Simulation summary

At the rev-vdW-DF2 level, HN(CH<sub>3</sub>)<sub>2</sub> adsorbed on δ-Ni<sub>2</sub>Si(100) (b < a < c setting) with Ni termination (remark: this method missed its lab check on binding energies) shows a Gibbs adsorption energy within the harmonic approximation at 200 °C and 10 Pa of -0.24 eV, a Gibbs adsorption energy within the harmonic approximation at 300 °C and 10 Pa of 0.01 eV and a Gibbs adsorption energy within the harmonic approximation at 400 °C and 10 Pa of 0.26 eV.